DFT results

[DFT (r2SCAN)] SrRuN3 (P2/m), at 600 K (remark: metallic, and in good metals electrons carry most of the heat; the lattice part leaves out scattering by electrons, so may be too high): phonon thermal conductivity = 1.7 W m-1 K-1, κL (isotopically pure) = 1.7 W m-1 K-1, lattice thermal conductivity at a crystallite size of 100 nm = 1.5 W m-1 K-1, thermal diffusivity due to phonons = 0.67 mm²/s, CV = 2.56 MJ/(m³ K), Cv-weighted anharmonic phonon linewidth as % of frequency = 5.9
[DFT (r2SCAN)] BeZn2O3 (No. 44), at 600 K: phononic part of the thermal conductivity for heat flow along the crystallographic a axis = 11 W m-1 K-1, b-axis lattice thermal conductivity = 9.5 W m-1 K-1, lattice thermal conductivity along the c axis = 8.8 W m-1 K-1
[DFT (r2SCAN)] ordered FeSe0.5S1.5 (No. 6), at 300 K: phononic part of the thermal conductivity for heat flow along the crystallographic a axis = 24 W m-1 K-1, b-axis lattice thermal conductivity = 38 W m-1 K-1, lattice thermal conductivity along the c axis = 23 W m-1 K-1
[DFT (r2SCAN)] CoCaOS (No. 186), at 600 K: phononic part of the thermal conductivity for heat flow along the crystallographic a axis = 4.8 W m-1 K-1, b-axis lattice thermal conductivity = 4.8 W m-1 K-1, lattice thermal conductivity along the c axis = 3.1 W m-1 K-1